Ni2TeY6 (space group Immm) was studied in r2SCAN meta-GGA, where its absorption cross section per unit volume of a small sphere in water from 400 to 700 nm equals 19 μm²/μm³ and its absorption cross section per unit volume of a small sphere in water from 700 to 1350 nm equals 6.7 μm²/μm³.

Br2CHfTi (space group P3m1) was studied in r2SCAN+rVV10, where its D(E_F) with spin-orbit interaction equals 0.19 per eV per atom.

Within r2SCAN meta-GGA, MgS (space group Pmmn) is found to have a S 3p orbital occupancy per atom of 5.5 and a band center ε_3p − E_VBM of occupied S states of -1.24 eV.

Within r2SCAN meta-GGA, AgCu2Zn (space group Pmmn) is found to have an absorption cross section per unit volume of a small sphere in water from 400 to 700 nm of 27 μm²/μm³ and an absorption cross section per unit volume of a small sphere in water from 700 to 1350 nm of 1.5 μm²/μm³.

AgMgO6Se2 (space group C2/m) was studied in r2SCAN meta-GGA, where its average Bader volume of Ag equals 18.4 Å^3, its average Bader volume of Mg equals 4.8 Å^3, its average Bader volume of Se equals 16.5 Å^3 and its average Bader volume of O equals 15.0 Å^3.

Ag2MgInTe4 (space group I-4) was studied in r2SCAN+rVV10, where its ΔH_f equals -0.36 eV per atom.

Within r2SCAN+rVV10, PdSe4Ti (space group P2/m) is found to have a C11 of 89.6 GPa, a C12 of 27.6 GPa, a C13 of 27.0 GPa, a C22 of 118 GPa, a C23 of 24.9 GPa and a C33 of 26.8 GPa.

Within r2SCAN meta-GGA, Ag2CaF8Si (space group P2/m) is found to have an Ag 4d orbital occupancy per atom of 9.9, a band center ε_4d − E_VBM of occupied Ag states of -1.02 eV, a Si 3p orbital occupancy per atom of 0.6, a band center ε_3p − E_VBM of occupied Si states of -7.15 eV, a F 2p orbital occupancy per atom of 5.7 and a band center ε_2p − E_VBM of occupied F states of -4.50 eV.